Compound & Space group & Case & Theory & Result \\
\hline
CaAl3Ge & P1 & - & HSE12 & DOS within ~0.4 eV of EF 0.350 states/eV per atom \\
NiAs-type IrSn & - & - & HSE12s & DOS within ~0.4 eV of EF 0.291 states/eV per atom \\
YCo2P2 & P-3m1 & C substituting for P, 1 in 12 & r²SCAN+SOC & DOS within ~0.4 eV of EF 0.640 states/eV per atom \\
HfZrTaS6 & P312 & - & HSE06+D3(BJ) & DOS within ~0.4 eV of EF 0.337 states/eV per atom \\
In3S4 & P-1 & - & r²SCAN+SOC & DOS within ~0.4 eV of EF 0.184 states/eV per atom \\
kotulskite (palladium monotelluride) & - & W dopant on a Pd site (WPd), 1 in 16 & optB88-vdW & DOS within ~0.4 eV of EF 0.604 states/eV per atom \\
Co9B2Ge4 & I-42m & - & optPBE-vdW & DOS within ~0.4 eV of EF 0.870 states/eV per atom; spin polarisation near the Fermi level -23.29 %; largest on-site spin moment 0.547 μB \\
MgTiPd & P4/nmm & neutral Pd-on-Ti antisite, 54-atom cell & HSE06 & DOS within ~0.4 eV of EF 0.402 states/eV per atom \\